Zn₆Mn₅Ge₃N₁₄ (P3, trigonal), double counting: fixed, bands: r2scan, kelvin: 600, wavelength: 5000 / r²SCAN+DMFT at 600 K with no U on the anions and a fixed double counting / share of incident solar energy absorbed by a flat surface in DMFT 66 %
Fe2RuTe3Se3 (Pmn21), (130) surface, no spin / r²SCAN+rVV10 / surface energy 0.93 J m⁻²
MgCuSn (Pnma, orthorhombic) / r²SCAN+rVV10 / theoretical energy gap 0.00 eV
Hf₂ZrB₄N (R3̄m, rhombohedral), spin-orbit: if heavy / the bands' velocities (r²SCAN, with PBEsol's spin-orbit correction) / plasma frequency (r2SCAN, with any SOC correction) 5.03 eV
Pt2GeP2S (Pc) / HSE06 / total magnetic moment per atom 0.00 μB per atom
ZrAuIn (F-43m), temperature: 300 / r²SCAN / c-axis κ_lat at 300 K from first-principles Boltzmann transport (r²SCAN) 12.75 W/m·K
GaSn₂Ge₂ (I4̄, tetragonal) / r²SCAN+rVV10 / total magnetic moment per atom 0.00 μB per atom
Mg₂ZnP₂ (P3m1, trigonal) / r²SCAN, for one domain at 0 K / unsigned longitudinal piezoelectric modulus d in the c direction 24.7 pC/N
LiAl₅ (Cmcm, orthorhombic) / r²SCAN, for the best-conducting or the mean polarisation / lowest plasmon energy for the electric field along the most conductive direction or averaged over directions 15.03 eV
MgRhIn4 (Pmma) / r²SCAN / theoretical density 7.36 g/cm³ / E_hull (compound itself excluded from the hull) 25 meV atom⁻¹ / cohesive energy (E_coh) 3.07 eV atom⁻¹ / DOS at the Fermi level 0.31 per eV per atom
NaGeNbO₅ (Cc, monoclinic) / r²SCAN+rVV10 / theoretical density 4.39 g/cm³ / E_hull (compound itself excluded from the hull) 14 meV atom⁻¹ / cohesive energy (E_coh) 5.71 eV atom⁻¹
Cs₄KSiBiAs₂ (P2₁/m, monoclinic) / r²SCAN / total magnetic moment per atom 0.00 μB per atom
LaBi2Te4I (P63mc) / optB86b-vdW / theoretical density 6.63 g/cm³ / E_hull (compound itself excluded from the hull) 99 meV atom⁻¹
Ba₆ThO₈ (Fm3̄m, cubic), temperature: 300 / Boltzmann equation in the hybrid HSE06 / avg. phonon linewidth/frequency (300 K, BTE, HSE06) 8.86 %
Cr₅O₁₂ (P2₁/c, monoclinic) / r²SCAN+U / formation enthalpy -1.84 eV atom⁻¹ [observed: Cr5O12 (Pbcn): formation enthalpy = -2888.9 kJ/mol, or -1.7613 eV/atom (298 K)]
MgSnP2 (I-42d), bands: hse06, direction: fastest, kelvin: 600, field: 100, length: 50, height: 0.6 / ensemble Monte Carlo (on r²SCAN's valleys corrected by HSE06, with an input set by hand) (remark: with an input chosen by hand) / peak electron drift velocity at 600 K 1.10 10⁷ cm/s / field required for 90% of maximum electron velocity at 600 K 27 kV/cm / threshold field E_th for peak electron velocity at 600 K 38 kV/cm / drop in electron drift velocity from its peak to its value at twice the peak field at 600 K 33 % / electron v_d at 100 kV/cm, 600 K 0.59 10⁷ cm/s / average electron energy at 100 kV/cm and 600 K 0.562 eV